With HSE12s, we obtain for Sr2CaAg2Al7 (C2/m, #12) a density of states within about 0.4 eV of the Fermi energy of 0.349 states/eV per atom.
With WC, we obtain for a neutral nickel-on-selenium antisite (site 3 of 3) in a sheet of Ni2Se3S (36-atom cell) a work function φ of 5.21 eV.
With r2SCAN+rVV10, we obtain for aluminum replacing copper (4-fold site) in mcbirneyite (copper(II) orthovanadate) (1 in 6) a total spin magnetic moment of the cell of 4 Bohr magnetons and a maximum site-projected spin moment of 0.641 Bohr magnetons.
Calculations on PtAg2Cu4 (R3m, #160) with MACE-MPA-0 (machine-learned potential) (remark: without LO-TO splitting) yield a highest phonon wavenumber at q = 0 (without LO–TO splitting) of 230 cm^-1.
With EAM (force field), we obtain for TaCo4Al3 (I4/mmm, #139) a lowest Γ-point phonon frequency excluding acoustic modes (imaginary reported as negative) of 62.36 cm^-1.
With DFT (PBEsol), we obtain for Na4Ag2SbBi (Amm2, #38) (remark: doubtful) an electron effective mass of 0.22 m₀.
With PET-OMat-S (machine-learned potential), we obtain for a neutral missing iron atom in FePd2Au (P4/mmm, #123) (32-atom cell, from the pure elements) a defect formation enthalpy ΔHf of 1.19 eV.
With DFT (r2SCAN), we obtain for zirconium replacing hafnium (site 3 of 4) in Hf4Cr3C2N5 (R3m, #160) (25% Zr) a density of states within about 0.4 eV of the Fermi energy of 0.324 states/eV per atom, a spin polarisation in the vicinity of the Fermi level of 13.46 %, a total spin magnetic moment of the cell of 6.487 Bohr magnetons and a maximum site-projected spin moment of 2.431 Bohr magnetons.
With HISS, we obtain for a neutral missing magnesium atom in MgIr2Sn2 (Pmmn, #59) (30-atom cell) a density of states within about 0.4 eV of the Fermi energy of 0.318 states/eV per atom.
Calculations on AlIn3Se10 (P1, #1) with PET-MAD-S 1.6+D3(BJ) (machine-learned potential) yield a K0 of 19 GPa.
With DFT (r2SCAN), we obtain for a neutral Ge vacancy in BaRuIrGe2 (I-4m2) (25-atom cell, from the pure elements) a defect formation enthalpy ΔHf of 3.85 eV.
Calculations on Ti3Cu4Ge2 (P-62m, #189) with MACE-MPA-0 (machine-learned potential) yield a lowest Γ-point phonon frequency excluding acoustic modes (imaginary reported as negative) of 90.89 cm^-1.
With hybrid DFT (HSE06), we obtain for SrMgTiPt2(100) surface (I-4m2, #119) (4.3 Å film) a work function φ of 3.10 eV.
Calculations on silicon replacing carbon in Lu3TlC (Pm-3m, #221) (1 in 8) with PET-OMAD-S (machine-learned potential) yield a substitutional energy of 1.87 eV.
Calculations on a neutral Te-on-Mo antisite (site 2 of 2) in WMo2VTe8 (P1) (24-atom cell) with DFT (r2SCAN) (remark: doubtful) yield a density of states within about 0.4 eV of the Fermi energy of 0.261 states/eV per atom, a spin polarisation in the vicinity of the Fermi level of 10.95 %, a total spin magnetic moment of the cell of 1.976 Bohr magnetons and a maximum site-projected spin moment of 1.768 Bohr magnetons.
Calculations on strontium replacing lanthanum in CaLa2Cu3 (P4/mmm, #123) (1 in 8) with DFT (r2SCAN) yield a substitutional energy of 0.39 eV.